Calculated properties

gas-phase dissociative ionization e⁻ + CH2CHO → CH2=C=O⁺ + H + 2 e⁻, parent molecule: vinoxy radical
functional: B2GP-PLYP-D3(BJ)//ωB97X-D3(BJ)
remark: not checked against measurements
thermodynamic threshold (T = 0 K): 10.92 eV

cobalt monosilicide (space group #198), unsupported (100) film with a thickness of 0.44 nm, made, 8 atomic layers, both faces Co/Si-terminated and cut 0.87 Å above the next Co/Si layer, 300 K, current along the less conductive in-plane <100> axis
functional: RPBE on rescaled r²SCAN geometries
remark: not checked against measurements; the relaxation wasn't fully converged; functionals differ widely on its moments; a lower magnetic state may have been missed
ballistic conductance normalised to width: 1.97 G₀/nm
ballistic conductance normalised to cross-sectional area: 0.342 ×10¹⁵ S/m²
bulk-normalized ballistic conductance per area: 4.54
conductivity ratio σ/σ_bulk assuming equal, constant relaxation times: 6.22

reaction 5 Al(CH3CH(CH2)CH3)3(g) + ScCp2Cl(g) → Al3Sc(s) + AlCp(g) + AlCl(g) + CpH(g) + 15 CH3C(CH2)CH3(g) + 7 H2(g)
functional: optB88-vdW//rev-vdW-DF2
remark: this method missed its lab check, putting depositions too far uphill
electronic energy of reaction: 14.48 eV
Δ_rG at 200 °C, p_i = 1 bar for every gas: -1.11 eV
Δ_rG at 300 °C, p_i = 1 bar for every gas: -3.90 eV
Δ_rG at 400 °C, p_i = 1 bar for every gas: -6.69 eV

amorphous phase of InGaZnO4 (3 K/ps quench), O atom (bonded to 1 In and 3 Ga; 3.70 Å from the defect) at interstitial H (charge -1; as H on metal; nearest metals Ga at 1.7 Å, Zn at 1.8 Å, Ga at 2.5 Å, In at 2.9 Å and In at 3.2 Å)
functional: r2SCAN
remark: not checked against measurements; a learned potential made the glass; usually not the lowest form at this charge; without the cell's charged background, about 0.2 eV higher per unit of positive charge; with the core hole its sign may differ
initial-state O 1s core-level binding energy shift relative to the O average in the defect-free film: 0.07 eV
defect-induced initial-state shift in the O 1s binding energy of the same atom: -0.25 eV

aqueous cleavage of the Ti-N bond of Ti(OH)3-NHTi(OH)3 (a cluster model of the oxidised surface of a nitride of Ti) by HO2⁻ (keeping its O-O bond), 3 further explicit waters, etchant at 1 mol/L, a path on which the metal first binds the new group
functional: LC-ωPBE-D3(BJ)/SMD//B3LYP-D4
remark: this method missed its lab check; includes the metal's uptake of water; the metal may hold too few waters; forms with a further bridge, which can be much lower, were left out
complexation free energy at 25 °C (reactant complex minus separated reactants): -56.8 kJ/mol
activation free energy from the separated reactants to the first transition state (Ti–O bond formation) at 25 °C: -35.6 kJ/mol
Gibbs free energy at 25 °C of intermediate Int1 (after the metal binds a new ligand other than water, before bond cleavage) referenced to the infinitely separated reactants: -48.3 kJ/mol
ΔG‡ of TS2 (2 H transfers) measured from the separated reactants at 25 °C: -33.6 kJ/mol
ΔG(IM2) relative to isolated reactants (bond unbroken, new metal-bound group other than H₂O, T = 25 °C): -55.0 kJ/mol
Gibbs free energy of TS3 (Ti-N bond cleavage) relative to the separated reactants at 25 °C: -49.0 kJ/mol

Ge(111) with one Cl on each top Ge atom, etch step (*Ge)3GeCl + Cl(g) → (*Ge)2GeCl2 + *Ge• (Cl• breaking the Ge-Ge back bond), 1.25 nm² cell
functional: RPBE//r²SCAN+rVV10
remark: not checked against measurements; without the halogen atom's spin-orbit coupling
E_ads before reaction (negative = bound): -0.11 eV

short-circuited TiN(111)/Hf0.5Zr0.5O2(001)/TiN(111) capacitor with a polar Pca2_1 film and Ti-terminated electrodes, 8 cation planes thick, ordered alloy, at +2% biaxial strain, rock-salt TiN strained to fit the film, abrupt single-domain model, polarization counted from cubic fluorite
functional: TASK on r²SCAN+rVV10 geometries
remark: not checked against measurements; a band edge is near the Fermi level in r2SCAN+rVV10, so carriers may spill into the film
normal component of the electric field within the film (negative if directed against the polarisation): -4.5 MV/cm

an O vacancy in amorphous In-Ga oxide (In:Ga = 3:1), 180-atom sample no. 5
functional: DD-PBE0 + transition-state theory with r²SCAN prefactors
remark: a learned potential made the glass; not checked against measurements; corrected for the glass's own relaxation
activation energy E_a for diffusion of the defect with charge +2 between 100 and 400 °C: 1.57 eV
log10 of the pre-exponential factor of the diffusion coefficient in cm²/s, q = +2, from 100 to 400 °C: -0.8

a random fcc Ag0.5Pd0.5 alloy
functional: r2SCAN
cell length a: 4.001 Å
mean nearest-neighbour Ag-Ag distance: 2.848 Å
mean nearest-neighbour Ag-Pd distance: 2.828 Å
mean nearest-neighbour Pd-Pd distance: 2.814 Å

a-SiO2 (4.1 OH/nm²), reaction [C2H3O2]* + Hf(MeCp)2Me2 → Me* + [C2H3O2]Hf(MeCp)2Me (Hf(MeCp)2Me2 = dimethylbis(methylcyclopentadienyl)hafnium) at a full inhibitor layer of acetic acid (bound by AcOH + OH* → C2H3O2* + H2O; 3.4 per nm²), 1.45 nm² cell
functional: r²SCAN+rVV10
remark: an unconfirmed saddle; one patch of a glass that a learned potential made; the slab has a lower form
length of the reacting Hf–O bond in the transition-state structure: 2.35 Å
length of the reacting C–Si bond in the transition-state structure: 1.87 Å
length of the reacting Hf–C bond in the transition-state structure: 2.67 Å
length of the reacting O–Si bond in the transition-state structure: 2.21 Å

alpha-Al2O3 (space group R-3c), vacancy of O next to interstitial H, charge +1, C2 symmetry, local vibrational mode: the 3rd highest of 3
functional: HSE06 at r²SCAN's lattice
remark: the H fills the vacancy
wave number within the harmonic approximation: 964 1/cm

Al incorporated in place of Hf in a stack of (010)-oriented monoclinic HfO2 between (110)-oriented molybdenum electrodes with 5.6 additional O per nm², 8.0 Å from the electrode's outer plane at interface 1, in the monoclinic HfO2, at a site bonded to 7 O, 9.4×10¹³ per cm²
functional: HSE06
remark: one site in one model
equilibrium defect charge state at the electrode's Fermi level: -1 e
electrons donated by the defect to the electrode (Bader): -0.39
Al–O bond length, the shortest bond of the Al atom: 1.85 Å
Bader charge of the Al atom: 2.59 e

polar orthorhombic (Pca21) Hf0.5Zr0.5O2 with La on 6.25% of the cation sites and Ta on 6.25% of the cation sites, (001) film at 0% biaxial strain, one quasi-random Hf14Zr14La2Ta2O64 cell, single domain, axis 1 the long one and 3 along the polarization as counted from fluorite
functional: LDA
remark: not checked against measurements
C44: 86 GPa
C55: 87 GPa
C66: 126 GPa

K adatom on free-standing O-doped 1H-MoS2 monolayer (one upper-face S replaced by O)
functional: rev-vdW-DF2 on r²SCAN+rVV10 geometries
remark: not checked against measurements
crossing barrier from the upper face to the lower face, with the landed adatom as initial state: 9.96 eV
activation energy for passing through the sheet from below, starting from the landing site: 9.51 eV

Si36F8O68 model of FSG (SiOF) containing 7 atom % F, reaction Si-F + HF → Si-F + HF of one molecule with one Si-F bond, at one 1.58 Å bond picked as typical, with the attacked Si bonded to F at 1.58, O at 1.60, O at 1.60 and O at 1.61 Å, and the leaving F to 1 Si
functional: r²SCAN+rVV10
remark: this method missed its lab check on reaction energies; the glass is a bond-switching model; an exchange, so it measures only a rearrangement of the glass
reaction energy (relative to the gas-phase molecule and pristine glass, by-product in the gas phase, negative if exothermic): 0.00 eV

dimerized Si(100) slab (2×1 reconstruction, one terminal H per dimer atom), band of the symmetric B-Cl stretch of Cl bonded to B (mixed with the motion of the slab's own bonds; Si-B stretch of B bonded to two Cl and Si; one mode per cell) at the reacting site after the step Si-H* + BCl3 → Si-BCl2* + HCl, 1.2 nm² cell
functional: rev-vdW-DF2
remark: the product may have lower forms
average length of the stretching bonds: 1.758 Å

isolated neutral Rb–Tl atom pair, lowest electronic state found, relative to the separate atoms
functional: scalar-relativistic CCSD(T)
remark: not checked against measurements; lacks spin-orbit coupling, which matters here
interaction energy ΔE_int at 1.8 Å: 14.17 eV
interaction energy ΔE_int at 2 Å: 7.408 eV
interaction energy ΔE_int at 2.2 Å: 3.838 eV
interaction energy ΔE_int at 2.4 Å: 1.918 eV
interaction energy ΔE_int at 2.6 Å: 0.901 eV
interaction energy ΔE_int at 2.8 Å: 0.394 eV

stepped Ir(211) with one Ir atom at a depth of 0.7 Å replaced by Ru
functional: rev-vdW-DF2
height h of Ru above the top atoms of the bare surface: -0.74 Å
shift of Ru from its lattice site: 0.04 Å
nearest Ru–Ir separation: 2.63 Å
Bader net atomic charge Q(Ru): 0.31 e
maximum displacement of the host atoms: 0.01 Å

dissociative electron ionisation of an isolated SiH2ClI molecule into SiHClI⁺, atomic hydrogen and 2 outgoing electrons
functional: CCSD(T)//ωB97X-D3(BJ)
remark: not checked against measurements
thermodynamic threshold (T = 0 K): 11.33 eV

lanthanum disilicide (space group #141), La_i defect, in an open site, not as a dumbbell, lowest such form found
functional: PBEsol + dilute-defect thermodynamics
remark: not checked against measurements
E_f^eff (300 °C, stoichiometric): 7.52 eV
effective formation energy at 300 °C with 0.2 at.% excess La: 5.46 eV
effective formation energy at 300 °C with 0.2 at.% excess Si: 8.29 eV

model native oxide of Cu: Cu2O(100), bridging OH coverage 5.6 per nm², reaction MoF6 → MoF5* + F*, 1.43 nm² cell, gas at 10 Pa
functional: transition-state theory on r²SCAN+rVV10
remark: this method missed its lab check on sticking probabilities; a spin crossing wasn't calculated; a structure isn't fully relaxed; an electron probably moves on adsorption; the adsorbed molecule is an ion; the product can fall back, so it assumes a further step that takes 1 s; with estimated vibrations
log10 of the net rate per site in s⁻¹ at 150 °C, for this reaction in the absence of competing ones: -8.0
log10 of the net rate per site in s⁻¹ at 250 °C, for this reaction in the absence of competing ones: -6.8
log10 of the net rate per site in s⁻¹ at 350 °C, for this reaction in the absence of competing ones: -6.0
log10 of the net rate per site in s⁻¹ at 450 °C, for this reaction in the absence of competing ones: -5.4

dissociative electron ionisation of an isolated CoHCl molecule into CoCl⁺, atomic hydrogen and 2 outgoing electrons
functional: CCSD(T)//ωB97X-D3(BJ)
remark: not checked against measurements
thermodynamic threshold (T = 0 K): 11.41 eV

LuNiSi2 (space group Cmcm), r2SCAN structure, axes a < c < b
functional: r²SCAN + SOC
G/A (ballistic) across (001): 0.583 ×10¹⁵ S/m²
G/A (ballistic) across (100): 0.546 ×10¹⁵ S/m²
G/A (ballistic) across (010): 0.422 ×10¹⁵ S/m²
G/A (ballistic) across (110): 0.545 ×10¹⁵ S/m²
G/A (ballistic) across (101): 0.556 ×10¹⁵ S/m²
G/A (ballistic) across (011): 0.580 ×10¹⁵ S/m²

polar o-Hf0.5Zr0.5O2 with 6.25% of the cations replaced by Ni and 3.12% of the O sites left vacant as compensation, stress-free, one quasi-random Hf15Zr15Ni2O62 cell
functional: PBEsol
remark: not checked against measurements
cell parameter a: 5.220 Å
unit-cell parameter b: 5.031 Å
c: 5.068 Å